DFT results

Q: What does Stillinger-Weber (force field) give for CdHgZn2S2Se2 (P3m1, no. 156) (1 + 1 superlattice)?
A: The arithmetic mean of the Voigt and Reuss shear moduli is 32.60 GPa, the Young's modulus (Voigt–Reuss–Hill average) is 84.53 GPa, the elastic stiffness c11 is 114.0 GPa, the elastic stiffness c12 is 47.08 GPa, the elastic stiffness c13 is 44.42 GPa and the elastic stiffness c33 is 122.6 GPa.